First-principles data

r²SCAN+rVV10 predicts that Pr4YAu2Bi (I4/mcm) has a shear modulus μ of 27 GPa and a Young's modulus (Y) of 70 GPa. r²SCAN+U+rVV10 predicts that monoclinic Mn2ZrF8·6H2O (C2/c) has a shear modulus μ of 17 GPa and a Young's modulus (Y) of 46 GPa. r2SCAN predicts that hexagonal AlCoH2Th (P63/mmc) has a shear modulus μ of 44 GPa and a Young's modulus (Y) of 116 GPa. r2SCAN gives La3In2Al3O12 (Ia-3d) a shear modulus μ of 72 GPa and a Young's modulus (Y) of 188 GPa.